1. bare monoclinic HfO2(-111), ordered monolayer of the thiol C12H10S (R-SH → RS* + H*, R = biphenyl-4-yl, H* on a surface anion): r²SCAN+rVV10 on rev-vdW-DF2 geometries (remark: not checked against measurements; a small difference, which magnifies errors; at one density or more, protons moved, so the layer isn't quite the equation's product) ΔE per added molecule (2.29 → 4.58 molecules/nm², ΔE < 0 favorable) -0.9 eV